Formula	Case	Method	Remark	net Bader charge on the Ge atom involved in the reaction at the transition state [e]	net Bader charge on the O atom involved in the reaction at the transition state [e]	net Bader charge on the S atom involved in the reaction at the transition state [e]	net Bader charge on the Cl atom involved in the reaction at the transition state [e]
bare rutile GeO2(110) slab	etch step SOCl2(g) → Cl (on 1 Ge) + SOCl (on 1 Ge and 1 O) (SOCl2 breaking its S-Cl bond), 1.07 nm² cell	r²SCAN+rVV10	sensitive to the slab's thickness; charges from the smooth valence density	2.46	-1.22	1.83	-0.42